{"compound": "Ge9C", "space_group": "Imm2", "system": "(100) surface, 5.8 Å film", "method": "WC", "work function [eV]": 4.62}
{"compound": "monoclinic Au2Ag3In2 (001) surface", "space_group": "C2/m, No. 12", "system": "13.1 Å slab", "method": "r2SCAN+SOC", "work function [eV]": 4.24}
{"compound": "monoclinic Au5Zn2 (110) surface", "space_group": "C2/c, No. 15", "system": "9.1 Å slab", "method": "r2SCAN+SOC", "work function [eV]": 4.83}
{"compound": "Y3Rh2PdIn3", "space_group": "P-62m", "system": "(10-10) surface, 19.4 Å film", "method": "rev-vdW-DF2", "work function [eV]": 3.59}
{"compound": "tetragonal NbCu2 (110) surface", "space_group": "I4/mmm, No. 139", "system": "9.6 Å slab", "method": "BEEF-vdW", "work function [eV]": 4.38}
{"compound": "AgZn4", "space_group": "I4/mmm", "system": "(101) surface, 8.2 Å film", "method": "GAM", "work function [eV]": 4.16}
{"compound": "tetragonal Zr8Si (001) surface", "space_group": "I4/mmm, No. 139", "system": "8.4 Å slab", "method": "DFT (PBEsol)", "work function [eV]": 3.76}
{"compound": "Ti2Pt3Zn2", "space_group": "R-3m", "system": "(10-11) surface, 11.2 Å film", "method": "DFT (PBEsol)", "work function [eV]": 3.38}
{"compound": "monoclinic Ti6CoCu5 (001) surface", "space_group": "C2/m, No. 12", "system": "18.9 Å slab", "method": "DFT (r2SCAN)", "remark": "doubtful", "work function [eV]": 4.07}
{"compound": "orthorhombic ZrRuIn (110) surface", "space_group": "Cmcm, No. 63", "system": "8.1 Å slab", "method": "hybrid DFT (HSE06)", "work function [eV]": 3.27}
{"compound": "orthorhombic CoPd2 (001) surface", "space_group": "Immm, No. 71", "system": "12.1 Å slab", "method": "BEEF-vdW", "work function [eV]": 4.81}
{"compound": "Fe3As", "space_group": "P63/mmc", "system": "(0001) surface, 6.3 Å film", "method": "hybrid DFT (HSE06)", "work function [eV]": 4.40}
{"compound": "YAgSn", "space_group": "P63mc", "system": "(10-10) surface, 16.2 Å film", "method": "r2SCAN-L", "work function [eV]": 4.44}
{"compound": "LaRhPdSbAs", "system": "thin film exposing the (100) face, approximately 9 Å thick, indexed in the ordered unit cell, with Cu on the outermost Rh sites", "method": "DFT (r2SCAN)", "work function [eV]": 4.07}
{"compound": "hexagonal Ba2SrAu6 (10-10) surface", "space_group": "P6/mmm, No. 191", "system": "21.4 Å slab", "method": "hybrid DFT (HSE06)", "work function [eV]": 3.15}
{"compound": "orthorhombic PdNi2P (010) surface", "space_group": "Cmcm, No. 63", "system": "8.3 Å slab", "method": "MVS", "work function [eV]": 4.60}